[finite-field PBEsol] aminated m-HfO2(001) (bridging NH2: 3.8 nm⁻², bridging OH: 3.8 nm⁻²), those unreacted N-H bonds that were held in place (4 per cell) around the step N-H* + MoO2Cl2 → N-MoO2Cl* + HCl, A_cell = 1.1 nm² (remark: not checked against measurements; each bond is taken as a local mode): total IR intensity of their stretching modes before the reaction step (electric field normal to the surface) = 8 km/mol
[finite-field PBEsol] otherwise H-covered 4H-SiC(11-20), those unreacted C-H bonds that were held in place (7 per cell) around the step SiH4(g) → SiH3* + H* (at two bonded surface atoms (bare Si and bare C)), 1.1 nm² cell (remark: not checked against measurements; each bond is taken as a local mode): total IR intensity of their stretching modes before the reaction step (electric field normal to the surface) = 1 km/mol
[finite-field PBEsol] hydroxylated α-cristobalite SiO2(101) (single silanols, 4.9 OH/nm²), those unreacted O-H bonds that were held in place (3 per cell) around the step Hf-O-H* + ZnEt2 → Hf-O-ZnEt* + C2H6 (earlier: HfCl4 binds at O-H and loses Cl as HCl, then H2O replaces the grafted group's Cl with OH, releasing HCl (three times)), A_cell = 1.6 nm² (remark: not checked against measurements; another conformer than in r2SCAN+rVV10; each bond is taken as a local mode): total IR intensity of their stretching modes before the reaction step (electric field normal to the surface) = 30 km/mol